Calculated properties

With r2SCAN+rVV10, we obtain for the reaction AsH3(g) + CH3* → AsH2* + CH4(g) (exchange with a surface group; the molecule's H atom bonds to the surface group's C atom, and the rest of the molecule stays on the surface) at a surface In atom on otherwise unpassivated InSb(110) surface (H bonded to a neighbouring Sb, A = 1.80 nm² per cell) a d(H–C) at the TS (bond formed) of 1.49 angstrom, a transition-state interatomic distance of the As–H bond broken in the reaction of 1.80 angstrom, a transition-state interatomic distance of the In–C bond broken in the reaction of 2.38 angstrom and a νi(TS), lower bound of 1185 1/cm.